First-principles data

formula; symmetry; system; method; result
SnPt2S2Se4; P3m1; -; rev-vdW-DF2; density of states within about 0.2 eV of the Fermi level 0.148 states/eV per atom
cubic Co4 Cu1 W1; F-43m; -; PBEsol; density of states within about 0.2 eV of the Fermi level 1.021 states/eV per atom
cubic Fe1 Ge1 Mn1 Rh1; F-43m; (111) biaxial strain, ε = -0.8%; PBEsol; "density of states within about 0.2 eV of the Fermi level 0.634 states/eV per atom; mean Fermi velocity 1.795 10⁵ m/s; spin polarisation near the Fermi level 89.32 %; largest spin moment on one atom 2.966 μB; magnetocrystalline anisotropy (positive for an easy axis) -0.009 meV/atom; magnetocrystalline anisotropy per volume (positive for an easy axis) -0.123 MJ/m³"
monoclinic Au1 Cu1 Ni1 Sr1; Pm; (100) biaxial strain, ε = +1%; LDA; "density of states within about 0.2 eV of the Fermi level 0.481 states/eV per atom; energy relative to the unstrained cell 1.577 meV/atom; mean in-plane stress, positive in tension 1.215 GPa"